Calculated properties

According to transition-state theory on r²SCAN+rVV10 (no better than guessing on published processes), the initial uptake of Si2H6 with no inhibitor on bare Si(100), with buckled dimers (p(2×2)) versus dried amorphous SiO2, with strained, exposed Si and 1.4 free OH per nm² (at 10 Pa precursor) (remark: this method missed its lab check on sticking probabilities; first steps on ideal surfaces, not a film's selectivity; one patch of a glass that a learned potential made; the limits are for a further step that takes 1 s or no time; the slab has a lower form; this approach missed its lab check on selectivity; uptake on dried SiO2 may be too low) has a lower limit of [log10 R_uptake(bare Si) − log10 R_uptake(dried SiO2)] at 500 °C of 2.1, a lower limit of [log10 R_uptake(bare Si) − log10 R_uptake(dried SiO2)] at 600 °C of 1.3, a log10 uptake rate ratio (bare Si over dried SiO2, 500 °C, upper bound) of 5.6 and a log10 uptake rate ratio (bare Si over dried SiO2, 600 °C, upper bound) of 6.4.